Simulation summary

Crystal  Symmetry  Method  Density of states within about 0.4 eV of the Fermi level [states/eV per atom]
trigonal SnGeTe3  #162  optB86b-vdW  0.361